Simulation summary

Q: What does HSE06 hybrid DFT give for HgMn3STe3 in Amm2, no. 38 (same cell size and shape as HgZn3STe3)?
A: The magnetic moment per atom is 1.87 μB/atom.